First-principles data

Q: What does HSE06 give for NaLu2HF6 [#5]?
A: The theoretical E_g^dir is 6.79 eV, the D_calc is 6.37 g/cm^3 and the decomposition energy (negative if stable) is 36 meV per atom.